Computed values

Calculations on the recoil ejection of Au from the surface of pristine Au(111) (kick along the outward normal to the Au atom, which has 9 Au-Au bonds to the surface and is outermost, 0.87 nm² cell at 0 K) with DFT (r2SCAN) yield a mean length of its Au-Au bonds to the surface (before the kick) of 2.92 Å, a Bader charge on the kicked Au atom before the kick of -0.03 e and a mean Bader charge on the bonded Au neighbors before the kick of -0.01 e.